Calculated properties

Compound; Space group; Case; Functional; Remark; Result
substitutional Cl on the O site in amorphous Ga-Zn-O (Ga:Zn = 5:1); -; O site, d(Ga–O) = 1.86, 1.86, 1.95 Å in the defect-free cell; HISS; "a learned potential made the glass; not checked against measurements; one site in one model; one of its charges may have a lower form; the ion has left its site, so it's more like an interstitial near a neutral vacancy; includes a lasting rearrangement of the glass"; transition level (-/+) below Ec 0.25 eV
the gas-phase ligand exchange TaHBr4 + SiH4 → TaH2Br3 + SiH3Br; -; -; ωB97X-D3(BJ); -; "ΔS of reaction at 1 bar and 298 K 20.6 J/(mol K); zero-point energy difference (products minus reactants) 2.8 kJ mol⁻¹"
fluorinated m-HfO2 (001) bearing 7.6 bridge-bonded F per nm²; -; recoil ejection of HfF from the surface, outward-normal kick to the whole HfF group incl. shared ligands, 4 Hf-O, 1 Hf-F and 1 F-Hf bonds to the surface, Hf 1.13 Å below the highest atom, 1.06 nm² cell, 0 K, one trajectory, 14.26 eV recoil, departing fragment = kicked atoms plus ligands that stayed on them, minus any that broke away; r2SCAN molecular dynamics; may be off, as the trajectory didn't conserve energy well; "fragment rise at 184.87 fs 3.52 angstrom; fragment rise at 247.78 fs 4.01 angstrom"
fluorinated wurtzite ZnO(10-10), with 11.9 F per nm²; -; ligand transfer F* + SnCl2 → Cl* + SnFCl, which hands Cl to a top Zn atom (originally bonded to 4 F and 1 O), 1.34 nm² cell; r2SCAN+rVV10; "this method missed its lab check on barriers; a higher saddle may lie on the way; a lower path may exist; no saddle was found; the surface is metastable, as it has a lower form"; Ea from the initial state of the path 0.00 eV
clean (0001) facet of α-phase Al2O3; -; ordered monolayer of the thiol C18H38S (R-SH → RS* + H*, R = octadecyl, H* on a surface anion), 2.56 molecules/nm², 1 per cell; optB88-vdW on rev-vdW-DF2 geometries; not checked against measurements; ΔE_rxn per molecule (vs uncoated surface + gas, negative if favourable) -3.52 eV
adsorbate-free Rh (111) facet; -; "C atom (bonded to H and 2 C, and to Rh of the surface; one of 3 alike) of intact adsorbed pyridine, adsorbate coverage of 1.01 per nm²"; RPBE ΔSCF on r2SCAN+rVV10 geometries; not checked against measurements; core-level C 1s binding-energy shift (relative to C bonded to H and 2 C in gaseous pyridine, a mean over 3 such atoms, after adding the adsorbate-free surface's work function) -1.56 eV
F occupying the oxygen site in underdense a-InGaZnO4 (ρ = 5.24 g cm⁻³); -; O site, d(O–Ga) = 1.86, 1.90 Å and d(O–Zn) = 2.03, 2.27 Å in the pristine structure; DFT-r2SCAN; "a learned potential made the glass; not checked against measurements; one site in one model; includes a lasting rearrangement of the glass"; Fermi level, counted upwards from the conduction band minimum, at which the ion takes two electrons and parts into a neutral O vacancy and a distant ion (charge +1) 0.68 eV
the reaction Co(iPr-amd)2* → Co(CH3CH(CH3)NC(CH3)NC(CH3)CH3)(iPr-amd)* + H* on Co/Si-terminated CoSi(100) precovered with 10.2 H per nm²; -; 1.56 nm² cell, iPr-amd: N,N'-diisopropylacetamidinate; harmonic transition-state theory on rev-vdW-DF2; "this method missed its lab check on clean surfaces' barriers; close to its periodic image, so may depend on the cell's size; the barrier may be far too high, as the path may not begin at the reactant's lowest pose; may be too fast, as any rise to the separated fragments isn't counted"; "log10 k_fwd (s⁻¹) at 200 °C 4.6; log10 k_fwd (s⁻¹) at 300 °C 6.1; log10 k_fwd (s⁻¹) at 400 °C 7.1"
CCCHCC on the Al-precovered (14.3 atoms nm⁻²), Al/Co-terminated CoAl(110) surface; -; slab area 0.91 × 10⁻¹⁴ cm² per cell; rev-vdW-DF2; the surface itself rearranges; "minimum adsorbate–surface C–Al distance 1.96 angstrom; longest intra-adsorbate C-C bond length 1.45 angstrom; C–H bond length in the adsorbate 1.09 angstrom"
bare monoclinic ZrO2(-111); -; ordered monolayer of the carboxylic acid C12H24O3 (R-COOH → RCOO* + H*, R = 11-hydroxyundecyl, H* on a surface anion); r2SCAN+rVV10 on rev-vdW-DF2 geometries; this kind of calculation missed its lab check; most favorable packing density by energy per molecule (2.25 or 4.51) 2.25 molecules/nm²
a 6-atom Mg cluster on monolayer 1T-PtSe2; -; lowest form found, unreacted with the surface; DFT-PBEsol; "the same calculation in r2SCAN+rVV10 missed its lab check; a larger cell may hold a lower, longer shape; rests on an intact structure that is metastable against reacting with the surface"; "binding energy per atom relative to isolated adatoms (positive = bound) 0.21 eV; energy cost of splitting off one atom as an isolated adatom 0.34 eV; energy per atom relative to the bulk metal 0.55 eV; Eb/n relative to isolated gas-phase atoms (positive = bound) 1.17 eV; E_4 + E_2 − EN (adsorbed clusters, N the total number of atoms) 0.70 eV; E_3 + E_3 − EN (adsorbed clusters, N the total number of atoms) 0.67 eV"
SrTiO3(001) (tetragonal, SrO-terminated), starting from the bare surface, with 0.8 O per square nanometre exchanged for 2 Cl apiece; -; reaction O(surface) + 2 HCl(g) → 2 Cl(surface) + H2O(g), periodic surface cell, 1.21 nm² in area; RPBE//r2SCAN+rVV10; not checked against measurements; integral reaction energy at this coverage, averaged from zero coverage -3.34 eV
gallium nitride (GaN); -; F interstitial adjacent to a Li substitutional on Ga (F_i–Li_Ga), spin-polarized, total moment 0 μB at charge state -1 and 1 μB at charge state -2; DD-r2SCAN; -; "double acceptor level (2-/-) above Ev 2.12 eV; double acceptor level (2-/-) below Ec 1.57 eV"
distorted cubic TaN(100) without adsorbates; -; "surface Ta atom (bonded to 5 N, and to O of the adsorbate; level with the adsorbate-free surface's top heavy atom) beside intact adsorbed NO, adsorbate coverage of 0.65 per nm²"; PBEsol ΔSCF on r2SCAN+rVV10 geometries; "its lab check passed, but had no case like this; the thin slab distorts; the surface is metastable, as it has a lower form; the slab is probably too thin, so it may be 0.4 eV off; its calibration, in a metal, may not carry over; a bond of the surface opens"; BE(Ta 4f7/2) relative to the Fermi edge with single-line experimental calibration 24.13 eV
SiO2(101) (α-cristobalite, 4.9 single silanols/nm²); -; "reaction O-W(NtBu)2(NMe2)* + NH3 → O-W(NtBu)(NH2)(NHtBu)(NMe2)* (addition across a double bond; following O-H* + W(NtBu)2(NMe2)2 → O-W(NtBu)2(NMe2)* + HNMe2; the grafted W is bonded to one O of the surface), simulation box cross-sectional area: 1.63 nm2"; r2SCAN+rVV10; charges from the smooth valence density; "q_Bader(reacting W) at the TS 2.52 e; q_Bader(reacting H) at the TS 0.51 e"
diamond cubic Si; Fd-3m; Al on Si's site next to Au on Si's site, charge 0, spin 1, about C3v symmetry, nucleus: Au with 3 Si at 2.42 Å and 1 Al at 2.56 Å, part of the defect and with the most spin; r2SCAN on HSE06 geometries; "transition-metal guests' couplings missed their lab check; the ground state is unsure; the orbital term is left out, and may be large"; "isotropic part of the ¹⁹⁷Au hyperfine tensor -44.5 MHz; dipolar part T of the ¹⁹⁷Au hyperfine coupling (A∥ = a_iso + 2T) -9.38 MHz"
HZO (HfZrO4); No. 7; W substitutional on Hf adjacent to a Si substitutional on Hf (W_Hf–Si_Hf), polar orthorhombic phase, Hf and Zr in alternate (001) planes, charge -1, spin 3/2, about C1 symmetry, nucleus: Zr with 7 O at 2.06 to 2.30 Å, 3.34 Å from the atom with the most spin; r2SCAN on HSE06 geometries; not checked against measurements; e²qQ/h (⁹¹Zr) 28.0 MHz
gaseous Ni(CO)2(thf); -; name: dicarbonyl(tetrahydrofuran)nickel; G0W0@ωB97X-D3(BJ)//ωB97X-D3(BJ); not checked against measurements; "BE of occupied level 1 (levels counted from the highest, degeneracies grouped) 7.0 eV; BE of occupied level 2 (levels counted from the highest, degeneracies grouped) 7.2 eV; BE of occupied level 3 (levels counted from the highest, degeneracies grouped) 7.3 eV; BE of occupied level 4 (levels counted from the highest, degeneracies grouped) 7.6 eV; BE of occupied level 5 (levels counted from the highest, degeneracies grouped) 11.0 eV; BE of occupied level 6 (levels counted from the highest, degeneracies grouped) 12.9 eV"
amorphous oxide with a metal composition of In:Ga:Zn = 1:4:1; -; "O vacancy (charge +1; the missing O was bonded to 2 Ga and 1 Zn; nearest metals Ga at 1.7 Å, Zn at 1.7 Å, Ga at 2.9 Å, Ga at 3.1 Å and Ga at 3.3 Å)"; HSE06 on r2SCAN geometries; "not checked against measurements; a learned potential made the glass; this form is never the stable one in HSE06"; "RMS field spread σB of the whole In, Ga and H EPR hyperfine pattern about its center of gravity 100.2 mT; second-moment width √M2 of the full In, Ga and H ESR hyperfine envelope omitting the nucleus with the largest share of M2 6.6 mT; participation ratio (PR) of the spin density as a fraction of a roughly 170-atom cell 0.029"
rhombohedral bismuth selenide; -; Cu interstitial (Cu_i); HSE06 + a hydrogenic model with r2SCAN's band mass; "a lower state may be missing; spin-orbit coupling matters here, and is left out; less sure for a partly filled d or f shell; this method missed its lab check"; "donor level (0/+) above Ev 0.84 eV; donor level (0/+) below Ec 0.00 eV"
SnCl4 + BBr3 → SnBrCl3 + BBr2Cl TS (ligand exchange, gas phase); -; reaction path with spin multiplicity 1; ωB97X-D3(BJ); -; "imaginary frequency ν‡ (absolute value) 22 1/cm; sum of Hirshfeld charges on the atoms of the first reactant 0.10 e"
Ru(0001) with 0.25 ML of O in hcp hollows, (2×2); -; "band of the C-C stretch of CH bonded to two C and Pt (mixed with the bend of CH bonded to two C and Pt; antisymmetric deformation of CH3 bonded to Pt; the highest in wavenumber of 4 such; one mode per cell) at the reacting site after the step Pt(MeCp)Me3 → C9H15Pt* + H* (Pt(MeCp)Me3 dissociates at a C-H bond of the ring's methyl), computational cell 1.0 nm² in area"; DFT-PBEsol; the product may have lower forms; average bond length for the stretching mode 1.412 angstrom
third transition state in the aqueous cleavage of the Si-O bond of SiF3-OGa(OH)2(H2O) (a cluster model of a silicate of Ga) by F⁻; -; "3 further explicit waters, etchant at 1 mol/L, associative path; at this point: Si-O forms"; B3LYP-D4/C-PCM; -; "Si–O distance to the leaving group 1.713 angstrom; imaginary frequency (absolute value) 80 1/cm; silicon–oxygen separation along the forming bond 2.961 angstrom; angle between the forming bond and the leaving-group bond 72 °"
alpha-quartz GeO2; P3121; Si on Ge's site next to Si on Ge's site, charge 0; DFT-r2SCAN; such values missed their lab check; "initial-state O 1s core-level binding energy shift relative to the pristine crystal for an atom 0.6 Å from the defect center -0.46 eV; initial-state O 1s core-level binding energy shift relative to the pristine crystal for an atom 2.1 Å from the defect center -0.31 eV; initial-state O 1s core-level binding energy shift relative to the pristine crystal for an atom 2.3 Å from the defect center -0.29 eV; initial-state O 1s core-level binding energy shift relative to the pristine crystal for an atom 2.6 Å from the defect center -0.25 eV; initial-state O 1s core-level binding energy shift relative to the pristine crystal for an atom 2.7 Å from the defect center -0.28 eV; average change in oxygen 1s binding energy from its perfect-crystal value for 2 atoms 2.8 Å from the defect center (initial-state approximation) -0.26 eV"